First-principles data

## cubic Zr-V-Ru compound ZrVRu2 (Fm-3m)
DFT-r2SCAN results
d_NN(V–Ru): 2.72 Å
d_NN(Zr–Ru): 2.72 Å